Computed values

When LaNiIn4 in Cmcm is calculated with r²SCAN, the average atomic basin volume of lanthanum from Bader analysis is 24.0 Å3, the average atomic basin volume of nickel from Bader analysis is 16.6 Å3 and the average atomic basin volume of indium from Bader analysis is 24.3 Å3.
When triclinic C3H6N8 in P-1 is calculated with r²SCAN+rVV10, the average atomic basin volume of carbon from Bader analysis is 4.8 Å3, the average atomic basin volume of hydrogen from Bader analysis is 2.9 Å3 and the average atomic basin volume of nitrogen from Bader analysis is 13.5 Å3.
We ran r²SCAN on trigonal barium zinc niobium oxide (Ba3ZnNb2O9) in P-3m1 and found that its average atomic basin volume of barium from Bader analysis is 21.4 Å3, its average atomic basin volume of zinc from Bader analysis is 8.8 Å3, its average atomic basin volume of niobium from Bader analysis is 8.9 Å3 and its average atomic basin volume of oxygen from Bader analysis is 12.8 Å3.
When monoclinic Bi2Au2KCs3 in Pm is calculated with r²SCAN+rVV10, the average atomic basin volume of cesium from Bader analysis is 40.7 Å3, the average atomic basin volume of potassium from Bader analysis is 25.8 Å3, the average atomic basin volume of gold from Bader analysis is 35.8 Å3 and the average atomic basin volume of bismuth from Bader analysis is 52.9 Å3.
We ran r²SCAN+rVV10 on trigonal Mg5O6H2 in P-3m1 and found that its average atomic basin volume of magnesium from Bader analysis is 4.5 Å3, its average atomic basin volume of oxygen from Bader analysis is 14.5 Å3 and its average atomic basin volume of hydrogen from Bader analysis is 2.2 Å3.
When C20H24 in R-3 is calculated with r²SCAN+rVV10, the average atomic basin volume of carbon from Bader analysis is 11.1 Å3 and the average atomic basin volume of hydrogen from Bader analysis is 6.7 Å3.
We ran r²SCAN+U on tetragonal VMn2O6 in P42/mnm and found that its average atomic basin volume of manganese from Bader analysis is 6.7 Å3, its average atomic basin volume of vanadium from Bader analysis is 6.6 Å3 and its average atomic basin volume of oxygen from Bader analysis is 10.9 Å3.
When trigonal Zr9O2N4 in P-3c1 is calculated with r²SCAN, the average atomic basin volume of zirconium from Bader analysis is 16.3 Å3, the average atomic basin volume of oxygen from Bader analysis is 10.7 Å3 and the average atomic basin volume of nitrogen from Bader analysis is 12.0 Å3.
When monoclinic SnRbCsTeSe2 in C2/m is calculated with r²SCAN+rVV10, the average atomic basin volume of cesium from Bader analysis is 42.5 Å3, the average atomic basin volume of rubidium from Bader analysis is 30.3 Å3, the average atomic basin volume of tin from Bader analysis is 22.8 Å3, the average atomic basin volume of tellurium from Bader analysis is 56.9 Å3 and the average atomic basin volume of selenium from Bader analysis is 45.4 Å3.
When monoclinic RhBaKO3 in C2/m is calculated with r²SCAN, the average atomic basin volume of potassium from Bader analysis is 19.2 Å3, the average atomic basin volume of barium from Bader analysis is 24.0 Å3, the average atomic basin volume of rhodium from Bader analysis is 17.4 Å3 and the average atomic basin volume of oxygen from Bader analysis is 14.8 Å3.
When monoclinic C6H4Cu2N4S2 in P21/c is calculated with r²SCAN+rVV10, the average atomic basin volume of copper from Bader analysis is 13.6 Å3, the average atomic basin volume of carbon from Bader analysis is 10.1 Å3, the average atomic basin volume of nitrogen from Bader analysis is 16.5 Å3, the average atomic basin volume of hydrogen from Bader analysis is 6.2 Å3 and the average atomic basin volume of sulfur from Bader analysis is 24.4 Å3.
We ran r²SCAN on tetragonal Ga4IrNi3Y2 in P-4m2 and found that its average atomic basin volume of yttrium from Bader analysis is 15.2 Å3, its average atomic basin volume of nickel from Bader analysis is 16.0 Å3, its average atomic basin volume of iridium from Bader analysis is 22.8 Å3 and its average atomic basin volume of gallium from Bader analysis is 15.6 Å3.
We ran r²SCAN+rVV10 on C4H8AgNO3S2 in P21/c and found that its average atomic basin volume of silver from Bader analysis is 21.0 Å3, its average atomic basin volume of carbon from Bader analysis is 8.9 Å3, its average atomic basin volume of oxygen from Bader analysis is 15.8 Å3, its average atomic basin volume of nitrogen from Bader analysis is 5.9 Å3, its average atomic basin volume of hydrogen from Bader analysis is 6.1 Å3 and its average atomic basin volume of sulfur from Bader analysis is 21.4 Å3.
We ran r²SCAN+U on trigonal UCdRbBr6 in P-31c and found that its average atomic basin volume of rubidium from Bader analysis is 30.7 Å3, its average atomic basin volume of cadmium from Bader analysis is 17.3 Å3, its average atomic basin volume of uranium from Bader analysis is 23.1 Å3 and its average atomic basin volume of bromine from Bader analysis is 42.8 Å3.
When triclinic C12H28N6NiS2 in P-1 is calculated with r²SCAN+rVV10, the average atomic basin volume of nitrogen from Bader analysis is 12.5 Å3, the average atomic basin volume of hydrogen from Bader analysis is 6.0 Å3, the average atomic basin volume of nickel from Bader analysis is 9.6 Å3, the average atomic basin volume of carbon from Bader analysis is 8.6 Å3 and the average atomic basin volume of sulfur from Bader analysis is 29.4 Å3.
When orthorhombic Au6MgCa5 in Immm is calculated with r²SCAN, the average atomic basin volume of calcium from Bader analysis is 13.6 Å3, the average atomic basin volume of magnesium from Bader analysis is 6.6 Å3 and the average atomic basin volume of gold from Bader analysis is 32.6 Å3.
We ran r²SCAN on mooihoekite (Fe9Cu9S16) and found that its average atomic basin volume of copper from Bader analysis is 13.3 Å3, its average atomic basin volume of iron from Bader analysis is 11.8 Å3 and its average atomic basin volume of sulfur from Bader analysis is 23.0 Å3.
When orthorhombic AlTb2Ge3 in Pnma is calculated with r²SCAN, the average atomic basin volume of terbium from Bader analysis is 17.8 Å3, the average atomic basin volume of aluminum from Bader analysis is 9.9 Å3 and the average atomic basin volume of germanium from Bader analysis is 27.1 Å3.
We ran r²SCAN on rhombohedral Al4Ir2CoLa in R-3m and found that its average atomic basin volume of lanthanum from Bader analysis is 24.4 Å3, its average atomic basin volume of cobalt from Bader analysis is 14.7 Å3, its average atomic basin volume of iridium from Bader analysis is 32.4 Å3 and its average atomic basin volume of aluminum from Bader analysis is 7.8 Å3.
When monoclinic RuTlKCl6 in C2 is calculated with r²SCAN+rVV10, the average atomic basin volume of potassium from Bader analysis is 22.1 Å3, the average atomic basin volume of thallium from Bader analysis is 32.5 Å3, the average atomic basin volume of ruthenium from Bader analysis is 12.6 Å3 and the average atomic basin volume of chlorine from Bader analysis is 29.9 Å3.
When rhombohedral K7N12Cl in R-3 is calculated with r²SCAN, the average atomic basin volume of potassium from Bader analysis is 20.9 Å3, the average atomic basin volume of nitrogen from Bader analysis is 19.8 Å3 and the average atomic basin volume of chlorine from Bader analysis is 36.2 Å3.
We ran r²SCAN on hexagonal Ti5Sb3N in P63/mcm and found that its average atomic basin volume of titanium from Bader analysis is 11.1 Å3, its average atomic basin volume of antimony from Bader analysis is 27.8 Å3 and its average atomic basin volume of nitrogen from Bader analysis is 11.6 Å3.
We ran r²SCAN+rVV10 on C14H24N6O12S2Zn in P-1 and found that its average atomic basin volume of nitrogen from Bader analysis is 13.3 Å3, its average atomic basin volume of hydrogen from Bader analysis is 4.1 Å3, its average atomic basin volume of zinc from Bader analysis is 8.9 Å3, its average atomic basin volume of carbon from Bader analysis is 7.3 Å3, its average atomic basin volume of oxygen from Bader analysis is 16.0 Å3 and its average atomic basin volume of sulfur from Bader analysis is 15.1 Å3.
We ran r²SCAN on orthorhombic LuCsF4 in Cmcm and found that its average atomic basin volume of cesium from Bader analysis is 36.6 Å3, its average atomic basin volume of lutetium from Bader analysis is 11.9 Å3 and its average atomic basin volume of fluorine from Bader analysis is 17.9 Å3.
When monoclinic TiPaNa2S4 in P2/m is calculated with r²SCAN, the average atomic basin volume of sodium from Bader analysis is 9.1 Å3, the average atomic basin volume of protactinium from Bader analysis is 19.7 Å3, the average atomic basin volume of titanium from Bader analysis is 11.4 Å3 and the average atomic basin volume of sulfur from Bader analysis is 29.6 Å3.
We ran r²SCAN+rVV10 on monoclinic FeTlSe2 in C2/m and found that its average atomic basin volume of thallium from Bader analysis is 30.0 Å3, its average atomic basin volume of iron from Bader analysis is 12.3 Å3 and its average atomic basin volume of selenium from Bader analysis is 30.7 Å3.
We ran r²SCAN on orthorhombic Ir5CoSc6 in Cmmm and found that its average atomic basin volume of scandium from Bader analysis is 9.6 Å3, its average atomic basin volume of cobalt from Bader analysis is 17.5 Å3 and its average atomic basin volume of iridium from Bader analysis is 24.4 Å3.
When monoclinic ZnCu3Ni6 in Cm is calculated with r²SCAN, the average atomic basin volume of nickel from Bader analysis is 11.2 Å3, the average atomic basin volume of copper from Bader analysis is 11.1 Å3 and the average atomic basin volume of zinc from Bader analysis is 10.7 Å3.
We ran r²SCAN on Cu3Si in P63/mmc and found that its average atomic basin volume of copper from Bader analysis is 11.1 Å3 and its average atomic basin volume of silicon from Bader analysis is 13.3 Å3.
We ran r²SCAN+rVV10 on monoclinic C12H15BrN2O2 in P21/m and found that its average atomic basin volume of carbon from Bader analysis is 7.6 Å3, its average atomic basin volume of hydrogen from Bader analysis is 6.7 Å3, its average atomic basin volume of oxygen from Bader analysis is 14.6 Å3, its average atomic basin volume of nitrogen from Bader analysis is 11.0 Å3 and its average atomic basin volume of bromine from Bader analysis is 32.4 Å3.
When monoclinic Sc4SbTeSe2 in P2/m is calculated with r²SCAN, the average atomic basin volume of scandium from Bader analysis is 12.0 Å3, the average atomic basin volume of antimony from Bader analysis is 36.9 Å3, the average atomic basin volume of tellurium from Bader analysis is 36.9 Å3 and the average atomic basin volume of selenium from Bader analysis is 30.3 Å3.
We ran r²SCAN on monoclinic PuU2Na3N6 in C2/m and found that its average atomic basin volume of sodium from Bader analysis is 9.1 Å3, its average atomic basin volume of uranium from Bader analysis is 16.5 Å3, its average atomic basin volume of plutonium from Bader analysis is 17.5 Å3 and its average atomic basin volume of nitrogen from Bader analysis is 17.0 Å3.